Computed values

Within hybrid DFT (HSE06), vacancy-ordered double perovskite cesium hexachlorotellurate in Fm-3m, No. 225 is found to have a computed direct gap E_g,dir of 3.704 eV.